{"formula": "Y2ScGaN4", "sg": "Pmm2", "xc": "r2SCAN", "formation energy per atom [eV atom⁻¹]": -1.5}